Calculated properties

formula, space group, case, theory, result
Pt₂ScSi(130) surface, "Cmcm, No. 63", "top layer Si, then Sc", r2SCAN, outer atoms move out from slab middle (Si) -0.06 Å
PbYb₂(101̄0) surface, "P6₃/mmc, No. 194", "top layer YbPb, then 2 Yb", r2SCAN, outer atoms move out from slab middle (Pb) -0.08 Å; outer atoms move out from slab middle (Yb) 0.18 Å
zincospiroffite (Zn₂Te₃O₈), -, "(111)-oriented surface, top layer Te, then ZnO₃", r2SCAN, outer atoms move out from slab middle (Te) 0.00 Å
CdPt₂Sr₂(101) surface, "Immm, No. 71", "top layer half a layer of Cd, then Sr", r2SCAN, outer atoms move out from slab middle (Cd) -0.15 Å
FeTa₂B₂(100) surface, "P4/mbm, No. 127", "top layer half a layer of Fe, then B", r2SCAN, outer atoms move out from slab middle (Fe) -0.10 Å
NiAs-type CuSn, P63/mmc, "(10-10) surface, ending in Sn over 2 Cu", r2SCAN, outer atoms move out from slab middle (Sn) -0.16 Å
orthorhombic SrSnO3, Pnma, "(100) surface, ending in O over SrSnO", r2SCAN, outer atoms move out from slab middle (O) -0.19 Å
NaHoSe2, R-3m, "(0001) surface, ending in half a plane of Na over Se", r2SCAN+rVV10, outer atoms move out from slab middle (Na) -0.43 Å
Ca2Mn3O8, C2/m, "(110) surface, ending in O over O and Ca", r2SCAN+U, outer atoms move out from slab middle (O) -0.15 Å
rock-salt ZrC, Fm-3m, "(110) surface, ending in half a plane of ZrC over ZrC", r2SCAN, outer atoms move out from slab middle (C) -0.19 Å; outer atoms move out from slab middle (Zr) -0.20 Å
Ag₃PS₄(100) surface, "Pmn2₁, No. 31", "top layer AgS, then AgPS₂", r2SCAN, outer atoms move out from slab middle (S) 0.05 Å; outer atoms move out from slab middle (Ag) -0.53 Å
K₃As(101̄0) surface, "P6₃/mmc, No. 194", "top layer half a layer of K, then K₂As", r2SCAN+rVV10, outer atoms move out from slab middle (K) 0.00 Å